formula, symmetry, method, formation energy [eV/atom]
Ca2RuNbO6, P2_1/m, r2SCAN, -2.7